Calculated properties

Compound	System	Theory	net Bader charge of the copper atom in the ground state [e]	Bader charge on Cu in the core-hole state, including the charge of the hole [e]
bare Cu(100) surface	surface Cu atom (bonded to 8 Cu, and to 2 C of the adsorbate; 0.1 Å above the adsorbate-free surface's top heavy atom; one of 2 alike) beside intact adsorbed pyridine, coverage 0.99 per nm²	r2SCAN on r2SCAN+rVV10 geometries	0.12	0.59